Computed values

1. ordered MgTiIrIn0.5Al0.5 (P-4m2), +1% biaxial strain in the (001) plane, other dimensions held: GGA-PBEsol absorption edge at α = 10 μm⁻¹ 1.336 eV, reflectivity R(λ = 589 nm) 61.85 %, RI at 589 nm 4.476, optical extinction coefficient at a wavelength of 589 nm 4.117, RI at 193 nm 1.686, optical extinction coefficient at a wavelength of 193 nm 2.494